LaAgAsO in P4/nmm, No. 129
functional: r2SCAN
number of electrons in occupied 5d states per La atom: 1.4
centre of gravity of the occupied La 5d states with respect to the Fermi energy: -3.60 eV
number of electrons in occupied 4f states per La atom: 0.2
centre of gravity of the occupied La 4f states with respect to the Fermi energy: -2.65 eV
number of electrons in occupied 4d states per Ag atom: 9.8
centre of gravity of the occupied Ag 4d states with respect to the Fermi energy: -4.56 eV

MgHfPdAu in F-43m
functional: r2SCAN
number of electrons in occupied 5d states per Hf atom: 3.2
centre of gravity of the occupied Hf 5d states with respect to the Fermi energy: -2.79 eV
number of electrons in occupied 4d states per Pd atom: 9.4
centre of gravity of the occupied Pd 4d states with respect to the Fermi energy: -3.49 eV
number of electrons in occupied 5d states per Au atom: 9.6
centre of gravity of the occupied Au 5d states with respect to the Fermi energy: -5.60 eV

MnRu<sub>3</sub>Ir<sub>12</sub> in P4/mmm, No. 123
functional: r2SCAN
number of electrons in occupied 3d states per Mn atom: 5.6
centre of gravity of the occupied Mn 3d states with respect to the Fermi energy: -3.05 eV
number of electrons in occupied 4d states per Ru atom: 7.2
centre of gravity of the occupied Ru 4d states with respect to the Fermi energy: -3.39 eV
number of electrons in occupied 5d states per Ir atom: 7.8
centre of gravity of the occupied Ir 5d states with respect to the Fermi energy: -3.88 eV

ScMg<sub>4</sub>Zr in Pmmm, No. 47
functional: r2SCAN
number of electrons in occupied 3d states per Sc atom: 2.1
centre of gravity of the occupied Sc 3d states with respect to the Fermi energy: -0.95 eV
number of electrons in occupied 4d states per Zr atom: 3.6
centre of gravity of the occupied Zr 4d states with respect to the Fermi energy: -1.21 eV

vacancy-ordered double perovskite (NH<sub>4</sub>)<sub>2</sub>TeBr<sub>6</sub>
functional: r2SCAN+rVV10
number of electrons in occupied 2p states per N atom: 4.2
occupied N 2p band centre relative to the VBM: -8.94 eV
number of electrons in occupied 1s states per H atom: 0.4
occupied H 1s band centre relative to the VBM: -8.94 eV
number of electrons in occupied 5s states per Te atom: 2.0
occupied Te 5s band centre relative to the VBM: -10.95 eV

Au<sub>4</sub>GaSnSb<sub>2</sub> in I4/mmm, No. 139
functional: r2SCAN
number of electrons in occupied 5p states per Sb atom: 3.4
centre of gravity of the occupied Sb 5p states with respect to the Fermi energy: -3.57 eV

cubic Cr<sub>3</sub>B<sub>7</sub>O<sub>13</sub>Cl boracite
functional: r2SCAN+U
number of electrons in occupied 3p states per Cl atom: 5.7
occupied Cl 3p band centre relative to the VBM: -2.92 eV

Rb<sub>2</sub>PdPu<sub>3</sub>O<sub>12</sub> in R-3, No. 148
functional: r2SCAN+U
number of electrons in occupied 5f states per Pu atom: 4.8
occupied Pu 5f band centre relative to the VBM: -1.99 eV
number of electrons in occupied 2p states per O atom: 4.5
occupied O 2p band centre relative to the VBM: -2.77 eV

Mn<sub>2</sub>AuGa in P4/mmm, No. 123
functional: r2SCAN
number of electrons in occupied 3d states per Mn atom: 5.6
centre of gravity of the occupied Mn 3d states with respect to the Fermi energy: -3.28 eV
number of electrons in occupied 5d states per Au atom: 9.6
centre of gravity of the occupied Au 5d states with respect to the Fermi energy: -5.58 eV
number of electrons in occupied 4s states per Ga atom: 1.4
centre of gravity of the occupied Ga 4s states with respect to the Fermi energy: -6.83 eV

CsNaLaF5 in C2/c
functional: r2SCAN
number of electrons in occupied 2p states per F atom: 5.7
occupied F 2p band centre relative to the VBM: -0.74 eV

Rb<sub>2</sub>MgV<sub>3</sub>F<sub>12</sub> in C2/m, No. 12
functional: r2SCAN+U
number of electrons in occupied 4p states per Rb atom: 6.0
centre of gravity of the occupied Rb 4p states with respect to the Fermi energy: -12.15 eV
number of electrons in occupied 3d states per V atom: 3.1
centre of gravity of the occupied V 3d states with respect to the Fermi energy: -2.92 eV
number of electrons in occupied 2p states per F atom: 5.7
centre of gravity of the occupied F 2p states with respect to the Fermi energy: -6.44 eV

K<sub>3</sub>AmO<sub>4</sub> in P2/c, No. 13
functional: r2SCAN
number of electrons in occupied 2p states per O atom: 4.8
occupied O 2p band centre relative to the VBM: -2.18 eV

Ag2PdPt3S8 in P2/m
functional: r2SCAN
number of electrons in occupied 4d states per Ag atom: 9.8
occupied Ag 4d band centre relative to the VBM: -3.56 eV
number of electrons in occupied 4d states per Pd atom: 8.6
occupied Pd 4d band centre relative to the VBM: -4.08 eV
number of electrons in occupied 5d states per Pt atom: 8.3
occupied Pt 5d band centre relative to the VBM: -3.83 eV

Ir<sub>3</sub>Te<sub>2</sub>Se<sub>4</sub> in C2/m, No. 12
functional: r2SCAN
number of electrons in occupied 5d states per Ir atom: 7.8
centre of gravity of the occupied Ir 5d states with respect to the Fermi energy: -3.39 eV
number of electrons in occupied 5s states per Te atom: 1.8
centre of gravity of the occupied Te 5s states with respect to the Fermi energy: -12.11 eV
number of electrons in occupied 5p states per Te atom: 3.9
centre of gravity of the occupied Te 5p states with respect to the Fermi energy: -4.16 eV

Sr<sub>8</sub>Fe<sub>3</sub>N<sub>8</sub> in C2/m, No. 12
functional: r2SCAN
number of electrons in occupied 3d states per Fe atom: 6.3
centre of gravity of the occupied Fe 3d states with respect to the Fermi energy: -3.59 eV
number of electrons in occupied 2p states per N atom: 4.5
centre of gravity of the occupied N 2p states with respect to the Fermi energy: -3.35 eV

Mg<sub>4</sub>Zn<sub>3</sub>Sn in P4/mmm, No. 123
functional: r2SCAN
number of electrons in occupied 3d states per Zn atom: 10
centre of gravity of the occupied Zn 3d states with respect to the Fermi energy: -7.64 eV
number of electrons in occupied 5s states per Sn atom: 1.8
centre of gravity of the occupied Sn 5s states with respect to the Fermi energy: -7.61 eV
number of electrons in occupied 5p states per Sn atom: 4.1
centre of gravity of the occupied Sn 5p states with respect to the Fermi energy: -3.09 eV